Calculated properties

ωB97X-D3(BJ) gives the gas-phase insertion reaction of GeH₂ with AlH(CH₃)₂ giving Al(GeH₃)(CH₃)₂ a r(Al–H) of the reacting bond in the first reactant of 1.59 Å, a Mayer bond index for the Al-H bond that reacts in the first reactant of 0.94 and an atomic charge of Al in the first reactant from Hirshfeld population analysis of 0.55 e.